Within LDA on r2SCAN+rVV10 geometries, a substrate-free Hf<sub>0.5</sub>Zr<sub>0.5</sub>O<sub>2</sub> film with a thickness of 3 cation layers, cut parallel to the (001) plane of the polar Pca21 crystal (polar c axis, alternating Hf/Zr planes, (1×2) surface cell, 1 O²⁻ added to the positive face and as many removed from the negative face per 53 Å²) (remark: not checked against measurements; it may have no barrier to the lower form; only metastable) is found to have a surface energy γ (mean of both faces) of 2.13 J m-2, an energy with respect to the bulk monoclinic (P21/c) phase of 1217.1 meV per cation and a vacuum level on the side the polarization points toward minus that on the opposite side of 0.68 eV.
a substrate-free ZrO<sub>2</sub> film with a thickness of 6 cation layers, cut parallel to the (100) plane of the polar Pca21 crystal (polar along c, both faces bare) was studied in PBEsol on r2SCAN+rVV10 geometries (remark: not checked against measurements; it may have no barrier to the lower form; only metastable), where its surface energy γ (mean of both faces) equals 1.46 J m-2, its energy with respect to the bulk monoclinic (P21/c) phase equals 442.3 meV per cation and its magnitude of the vacuum potential step across the slab equals 0.00 eV.
a free-standing (210) film of 8 cation layers cut from antipolar orthorhombic (Pbca) HfO2 (indexed on a 10.0 × 5.2 × 5.0 Å cell, with 3 H2O taken up on each face per 73 Å² cell) was studied in r2SCAN+rVV10 (remark: this method missed its lab check), where its surface energy γ (mean of both faces, relative to the crystal and free H2O at 0 K) equals 0.69 J m-2 and its adsorption energy per H<sub>2</sub>O relative to the bare film (negative if favorable) equals -2.084 eV.